Simulation summary

According to G₀W₀@r²SCAN (with r²SCAN's spin-orbit coupling added), monoclinic Ca1 Hg2 Te3 (Cc, No. 9) has a smallest direct bandgap in single-shot GW (G₀W₀) with spin–orbit effects of 1.16 eV and a calculated ΔE_g (direct minus fundamental, SOC-corrected G0W0) of 0.00 eV.
According to r²SCAN+rVV10, tetragonal As2 Cu1 Ga3 Se2 (P-4m2, No. 115) has a shear modulus of 38 GPa and a Young's modulus (Y) of 98 GPa.
According to r2SCAN, orthorhombic Cu4 Ge4 Sr3 (Immm, No. 71) has a formation enthalpy of -0.44 eV per atom.
At the r²SCAN+rVV10, without spin-orbit coupling, over all directions level, tetragonal ordered Mg0.25Cd0.25Zn0.5Se (I-42m, No. 121) shows an electron band mass of 0.15 mₑ.
According to HSE06 with spin-orbit coupling, monoclinic Bi3 In1 S6 (P21/m, No. 11) has a difference between the direct and fundamental band gaps (HSE06+SOC) of 0.00 eV and an E_g(HSE06) − E_g(HSE06+SOC) of 0.41 eV.
At the HSE06 level, monoclinic O4 Y2 (C2/m, No. 12) shows a calculated minimum direct band gap of 5.94 eV and a calculated E_g^SOC of 5.75 eV.
At the r2SCAN level, a neutral oxygen vacancy in rhombohedral K1 O2 Sc1 (R-3m, No. 166) (O-rich) shows an E_form of 7.20 eV.
According to the study of a defect in HSE06 (with r²SCAN's lattice and size correction), a hydrogen interstitial defect in rhombohedral Ga4 Hg1 Sb4 Te1 (R3m, No. 160) has an E_f(H_i⁺, E_F = E_VBM) from HSE06 referenced to H2(g) of 1.36 eV.